Simulation summary

| formula | symmetry | system | method | remark | result | experimental value |
|---|---|---|---|---|---|---|
| Li2O | Pnma | - | HSE06 | - | lattice constant a 5.046 Å; lattice constant b 3.085 Å; lattice constant c 5.815 Å; density 2.193 g/cm³; mean distance to the nearest neighbour 1.938 Å; shortest distance from O to its first shell of neighbours 1.938 Å | Li2O (Fm-3m): density = 2.013 g/cm³ (given as specific gravity) |
| Ga4PAsSb2 | Cm | [001]–[010] shear strain: +6.75% | PBEsol | doubtful: the k-mesh, or the interpolation on it, may be too coarse | density of states within about 0.2 eV of the Fermi level 0.048 states/eV per atom | - |
| Nb11W | Cmmm | - | r2SCAN | - | calculated band gap 0.00 eV | - |
| carbon dioxide | Pnma | at 1 GPa | DD-RSH-CAM | - | calculated band gap 12.30 eV | - |
| Y2SbO2 | I4/mmm | - | optB88-vdW | - | density of states within about 0.2 eV of the Fermi level 0.136 states/eV per atom | - |
| β-W-type Nb3In | - | ε_[110] = -0.75%, uniaxial | PBEsol | - | calculated band gap 0.00 eV | unstrained Nb3In (Pm-3n): band gap = 0 eV (a metal, no gap) |
| Rb3OsS4 | I4/mmm | - | LAK | doubtful: it includes the strain energy of another functional's geometry | formation energy -0.78 eV per atom | - |
| AgScSeS | R3m | - | PBEsol | - | formation energy -1.12 eV per atom | - |
| CrFe3 | R-3m | - | MACE-MPA-0 (machine-learned potential) | - | lowest optical phonon at the zone centre (negative if imaginary) 142.6 cm⁻¹ | - |
| Ba2SrTi3O9 | Amm2 | -4.5% equibiaxial strain in (010), other strain components zero | PBEsol | - | energy relative to the unstrained cell 71.52 meV/atom; mean in-plane stress, positive in tension -23.23 GPa | - |
| Mg5FeS6 | C2/m | - | optB88-vdW | doubtful: it includes the strain energy of another functional's geometry | formation energy -1.43 eV per atom | - |
| AuAg6 | R-3m | - | PBEsol | - | density of states within about 0.2 eV of the Fermi level 0.275 states/eV per atom | - |
| molybdenum phosphide | I41md | - | r2SCAN | - | density of states within about 0.2 eV of the Fermi level 0.565 states/eV per atom; mean Fermi velocity 4.216 10⁵ m/s | - |
| cesium tetrafluoroaurate | P4/mmm | - | PBEsol | - | formation energy -1.66 eV per atom | - |
| CdGePAs | Pc | - | r2SCAN | - | hole mass (harmonic mean over directions) 0.119 m_e; energy relative to the Cc order 1.559 meV/atom | - |
| MoW3SSe7 | P3m1 | - | rev-vdW-DF2 | - | formation energy -0.63 eV per atom | - |